At the MACE-MPA-0 (machine-learned potential) level, the (100) surface of Ni2CuAl (space group I4/mmm) (7.4 Å film) shows an E_surf of 1.92 J m-2.
According to HSE06+D3, a 2D sheet of HfSe₃ (space group No. 11) (1L nanosheet) has an average distance from each atom to its closest neighbor of 2.520 angstrom, a thickness excluding van der Waals radii of 6.140 angstrom, an a of 3.711 angstrom and a length of lattice vector b of 5.380 angstrom.
According to sX-LDA, the AgBr₂I (100) surface (space group No. 12) (3.7 Å thick film) has an electron affinity χ of 4.70 eV.
According to CHGNet 0.3.0 (machine-learned potential), CdCoOS (space group No. 129) has a Voigt–Reuss–Hill shear modulus of 13.91 GPa, an isotropic Young's modulus in the Voigt–Reuss–Hill (VRH) scheme of 37.69 GPa, a second-order elastic constant C11 of 78.51 GPa, a second-order elastic constant C12 of 63.50 GPa, a second-order elastic constant C13 of 21.80 GPa and a second-order elastic constant C33 of 50.11 GPa.
At the PBEsol level, Cu-site Ga (Ga_Cu) in stannite-type Cu₂HgSiTe₄ (1 in every 8 substituted) shows a calculated E_gap (HOMO-LUMO) of 0.000 eV.
According to vdW-DF2, Fe-site Ru (Ru_Fe) in FeNi₆Rh (space group No. 123) (1 in every 4 substituted) (remark: doubtful: it includes the strain energy of another functional's geometry) has a ΔE_sub of 0.84 eV.
According to HSE06, the (11-20) surface of BaSiF6 (space group R-3m) (3.6 Å film) has an electron affinity χ of 1.59 eV.
At the PBEsol level, Mg-site Mn (Mn_Mg) in Mg₂PdZn₅ (space group No. 139) (1 in every 8 substituted) (remark: doubtful) shows a total magnetization of the cell of 2.889 μB.